HSE06 run on V₂MnO₅ (space group Cmcm, No. 63) finished: K_HSE06 = 106 GPa, shear modulus (HSE06) = 34 GPa, Young's modulus calculated with HSE06 = 93 GPa
HSE06 run on NbCuO₃F (space group P1̄, No. 2) finished: K_HSE06 = 89 GPa, shear modulus (HSE06) = 45 GPa, Young's modulus calculated with HSE06 = 115 GPa
HSE06+D3 run on ZrHfSeS₅ (space group Pm, No. 6) (remark: relaxed again to a volume 9% smaller than its try's) finished: K_HSE06 = 51 GPa, shear modulus (HSE06) = 28 GPa, Young's modulus calculated with HSE06 = 70 GPa
HSE06 run on Pb₃BaO₄ (space group P6̄2c, No. 190) finished: K_HSE06 = 29 GPa, shear modulus (HSE06) = 16 GPa, Young's modulus calculated with HSE06 = 40 GPa
HSE06 run on Nb₄Sr₃O₁₂ (space group Im3̄, No. 204) finished: K_HSE06 = 190 GPa, shear modulus (HSE06) = 108 GPa, Young's modulus calculated with HSE06 = 273 GPa
HSE06 run on orthorhombic magnesium germanium nitride finished: K_HSE06 = 165 GPa, shear modulus (HSE06) = 94 GPa, Young's modulus calculated with HSE06 = 236 GPa
HSE06 run on InAg₃F₆ (space group P2₁/c, No. 14) (remark: relaxed again to a c axis 9% longer than its try's) finished: K_HSE06 = 46 GPa, shear modulus (HSE06) = 10 GPa, Young's modulus calculated with HSE06 = 28 GPa
HSE06 run on Ga₁₀CaO₁₆ (space group R3m, No. 160) finished: K_HSE06 = 179 GPa, shear modulus (HSE06) = 63 GPa, Young's modulus calculated with HSE06 = 168 GPa
HSE06 run on Zr₂HfC₃ (space group P3̄m1, No. 164) finished: K_HSE06 = 241 GPa, shear modulus (HSE06) = 187 GPa, Young's modulus calculated with HSE06 = 446 GPa
HSE06 run on Zn₂GeS₄ (space group I4̄2m, No. 121) finished: K_HSE06 = 44 GPa, shear modulus (HSE06) = 26 GPa, Young's modulus calculated with HSE06 = 65 GPa
HSE06 run on PtCa₄O₆ (space group R3̄c, No. 167) finished: K_HSE06 = 118 GPa, shear modulus (HSE06) = 55 GPa, Young's modulus calculated with HSE06 = 142 GPa
HSE06 run on Sn₃BaO₄ (space group P6̄2c, No. 190) finished: K_HSE06 = 38 GPa, shear modulus (HSE06) = 21 GPa, Young's modulus calculated with HSE06 = 54 GPa